Calculated properties

Si(001)-(2×1):H surface (termination intact outside the sites involved), band of the Ge-Cl stretch of Cl bonded to Ge (one mode per cell) at the reacting site before the step Cl* + H* → HCl(g) (with one atom from each of two neighbouring top atoms that aren't dimerised (GeH-Cl and GeH-H); each site atom also has an outer H), 2.4 nm² cell | r2SCAN+rVV10 | average interatomic distance in the bonds that stretch 2.187 Å | longitudinal interatomic force constant (Cartesian IFC) of the bond 11.3 eV/Å²
α-cristobalite SiO2(101) surface with 4.9 NH2/nm², band of the N-C stretch of CH3 bonded to N (mixed with the C-C stretch of CH3 bonded to C; the lower in wavenumber of 2 such; one mode per cell) at the reacting site after the step N-H* + Hf(NEtMe)4 → N-Hf(NEtMe)3* + HNEtMe, 1.6 nm² cell | r2SCAN+rVV10 (remark: one of several forms of this termination; the product may have lower forms) | average interatomic distance in the bonds that stretch 1.453 Å | longitudinal interatomic force constant (Cartesian IFC) of the bond 19.5 eV/Å² | fraction of the band's vibrational character from the assigned motion 26 %
hydroxylated α-Al2O3(0001) with a bridging OH density of 15.3 nm⁻², band of the O-C stretch of CH3 bonded to O (the lower in wavenumber of 2 such; 2 modes per cell) at the reacting site after the step O-H* + Hf(OMe)4 → O-Hf(OMe)3* + MeOH, 1.4 nm² cell | r2SCAN+rVV10 (remark: the product may have lower forms) | average interatomic distance in the bonds that stretch 1.404 Å | longitudinal interatomic force constant (Cartesian IFC) of the bond 22.5 eV/Å² | fraction of the band's vibrational character from the assigned motion 67 %
β-Si3N4(0001) (NH2: 6.0 nm⁻², NH: 6.0 nm⁻²), band of the symmetric N-H stretch of NH2 bonded to Hf and Si (one mode per cell) at the reacting site after the step N-H* + Hf(NMe2)4 → N-Hf(NMe2)3* + HNMe2, 1.5 nm² cell | rev-vdW-DF2 (remark: the product may have lower forms) | average interatomic distance in the bonds that stretch 1.027 Å
hydroxylated (-111)-oriented monoclinic HfO2 surface with 2.3 × 10¹⁴ terminal and 2.3 × 10¹⁴ bridging OH per cm², band of the O-H stretch of OH bonded to two Hf (one mode per cell) at the reacting site after the step O-H* + HfCl4 → O-HfCl3* + HCl, 1.3 nm² cell | rev-vdW-DF2 (remark: the product may have lower forms) | average interatomic distance in the bonds that stretch 0.973 Å